DFT results

reaction Ir(C2H4)2(acac)* → Ir(C2H4)(acac)* + C2H4* on Ir(100), acac: acetylacetonate; RPBE//rev-vdW-DF2 (remark: it probably has a faster way to split); activation barrier from the adsorbed reactant: 0.16 eV; energy of the transition state relative to the gas-phase reactant: -0.51 eV
the reaction cyclo[CCHCHCHCH]* → cyclo[CCCHCHCH]* + H* on Rh(100); rev-vdW-DF2 (remark: this method missed its lab check); activation barrier from the adsorbed reactant: 0.60 eV
MoO₂F₂* → MoO₂F* + F* on Mo(110) precovered with 7.1 CH₃/nm², 1.12 nm² of surface per periodic cell; optB88-vdW//rev-vdW-DF2 (remark: the same calculation in rev-vdW-DF2 missed its lab check on clean surfaces' barriers; the barrier may be too high, as the path starts above the reactants' lowest state; the saddle has no imaginary mode on a rigid slab); activation barrier from the adsorbed reactant: 0.95 eV; energy of the transition state relative to the gas-phase reactant: -2.06 eV; energy of the transition state less that on the clean surface, both relative to the gas: 1.61 eV